DFT results

DFT (LDA) gives tetragonal TiNbV(110) [P4/nmm] (d_slab = 8.9 Å) a density of states N(E) averaged over approximately EF ± 0.2 eV of 1.514 states/eV per atom.